Computed values

1. Pt_2 cluster on monolayer MoS2, most stable configuration found, no reaction with the surface: DFT (PBEsol) (remark: the same calculation in r2SCAN+rVV10 missed its lab check; the program warned about an electronic state) binding energy per atom relative to free atoms (positive = bound) 3.77 eV
2. Sn_2 on clean Si(100)-p(2×2) with buckled dimers, most stable configuration found, no reaction with the surface: r2SCAN+rVV10 (remark: this method missed its lab check) binding energy per atom relative to free atoms (positive = bound) 3.77 eV